DFT-r2SCAN gives the (1 1 0) surface plane of Hf$_{2}$TiN$_{3}$ (#139) a work function of 2.22 eV.
DFT-HSE06 predicts that MnGe$_{2}$Se$_{4}$ (#166) has a computed band gap of 0.00 eV.
DFT-r2SCAN gives BaPdTeO$_{6}$ (#149) a shear modulus of 41 GPa and a Young's modulus of 109 GPa.
DFT-r2SCAN predicts that the (1 1 1) surface plane of LiRhAl$_{2}$ (#225) has an adsorption energy of C by r2SCAN of 3.145 eV, an adsorption energy of CH3 by r2SCAN of 0.18 eV and an adsorption energy of C less that of CH3 by r2SCAN of 2.96 eV.